Computed values

1. amorphous HfO2 with 6.7 F per nm², MoCl5 adsorbed on a full inhibitor layer of butanethiol (bound by BuSH + F* → C4H9S* + HF; 4.2 per nm²), 1.19 nm² cell, gas at 10 Pa: transition-state theory on HSE06-D3(BJ)//r²SCAN+rVV10 (remark: not checked against measurements; one patch of a glass that a learned potential made; the slab has a lower form; with estimated vibrations) log10 of the equilibrium fractional coverage by the intact molecule, ignoring reactions (400 °C) -7.6
2. methylated amorphous SiO2 (a model of SiOCH), with 2.8 Si-CH3 and 1.4 OH per nm², carrying the product of O-H* + Mo(MeCp)(CO)2(NO) → O-Mo(CO)2(NO)* + MeCpH, reaction Mo(CO)2(NO)* + H2 → Mo(CO)(NO)(H2)* + CO, 1.45 nm² cell: rev-vdW-DF2//r²SCAN+rVV10 (remark: not checked against measurements; a lower path may exist; one patch of a glass that a learned potential made; the slab may have a lower form) activation barrier (from the adsorbed state) 1.91 eV, transition-state energy (relative to the separated reactants) 1.89 eV
3. Si0.5Ge0.5(100) with Si-OH and Ge-H on every dimer, zigzagging between the two sides of the row, inhibitor layer of aniline (bound by aniline → C6H6N* + H*, opening a bond of the surface), lateral cell area: 1.22 nm²: HSE06-D3(BJ)//r²SCAN+rVV10 (remark: r2SCAN+rVV10 missed its lab check on layers' densities and losses; this layer may not form) saturation coverage (until sites run out or further molecules gain over 0.6 eV less than the first) 3.3 molecules per nm²
4. bare tungsten(110), reaction SiH(NMe2)3 → SiH(NMe2)2* + NMe2* (SiH(NMe2)3 = tris(dimethylamino)silane) at a full inhibitor layer of butanethiol (bound by BuSH → C4H9S* + ½ H2; 6.1 per nm²), less one molecule per cell,, 1.48 nm² supercell, gas pressure 10 Pa: transition-state theory on optB88-vdW//r²SCAN+rVV10 (remark: not checked against measurements; from a constrained structure, not a true saddle; the inhibitors move aside, over an unknown barrier; the reference layer relaxed to a lower form; with estimated vibrations) log10 of the rate constant of the reaction from the adsorbed state in s⁻¹ (250 °C) -38.0
5. bare copper(111), reaction Ru(EtCp)2 → C14H17Ru* + H* (by C-H scission; Ru(EtCp)2 = bis(ethylcyclopentadienyl)ruthenium) at a full inhibitor layer of 1,2-ethanedithiol (bound by ethanedithiol → C2H5S2* + ½ H2; 6.1 per nm²), 1.48 nm² supercell, gas pressure 10 Pa: transition-state theory on r²SCAN+rVV10 (remark: not checked against measurements; a surface atom is drawn up, over an unknown barrier; from a constrained structure, not a true saddle; with estimated vibrations) log10 of the prefactor of the reaction from the adsorbed state in s⁻¹ (250 °C) 13.9, log10 of the rate constant of the reaction from the adsorbed state in s⁻¹ (250 °C) -13.0
6. bare TiN(100) slab, MoCl5 adsorbed on a full inhibitor layer of methanesulfonic acid (bound by MeSO3H → CH3SO3* + ½ H2; 5.6 per nm²), less one molecule per cell,, lateral cell area: 1.78 nm²: transition-state theory on optB88-vdW//r²SCAN+rVV10 (remark: not checked against measurements; each molecule is taken to wait as the bound ion; the adsorbed precursor is ionized, so this holds only at about one per cell; with estimated vibrations) Arrhenius activation energy of molecular desorption (400 °C) 1.29 eV, log10 of the rate constant of molecular desorption in s⁻¹ (250 °C) 4.4, log10 of the rate constant of molecular desorption in s⁻¹ (400 °C) 7.2, log10 of the rate constant of molecular desorption in s⁻¹ (550 °C) 8.9
7. bare ruthenium(0001), RuO4 adsorbed on a full inhibitor layer of butyltrihydroxysilane (bound by Si(nBu)(OH)3 → SiC4H11O3* + ½ H2; 5.1 per nm²), lateral cell area: 1.57 nm²: transition-state theory on optB88-vdW//r²SCAN+rVV10 (remark: not checked against measurements; the adsorbed precursor is ionized, so this holds only at about one per cell; with estimated vibrations) Arrhenius activation energy of molecular desorption (250 °C) 0.83 eV, log10 of the rate constant of molecular desorption in s⁻¹ (150 °C) 5.5, log10 of the rate constant of molecular desorption in s⁻¹ (250 °C) 7.4, log10 of the rate constant of molecular desorption in s⁻¹ (350 °C) 8.7
8. β-Si3N4(0001) with 6.0 OH and 6.0 NH per nm², carrying the product of O-H* + Mo(NtBu)2(NMe2)2 → O-Mo(NtBu)2(NMe2)* + HNMe2, H2 adsorbed, lateral cell area: 1.50 nm²: transition-state theory on HSE06-D3(BJ)//r²SCAN+rVV10 (remark: not checked against measurements; the precursor's own reaction is doubtful; the slab has a lower form) log10 of the rate constant of molecular desorption in s⁻¹ (150 °C) 12.1, log10 of the rate constant of molecular desorption in s⁻¹ (250 °C) 12.3, log10 of the rate constant of molecular desorption in s⁻¹ (350 °C) 12.3, log10 of the rate constant of molecular desorption in s⁻¹ (450 °C) 12.4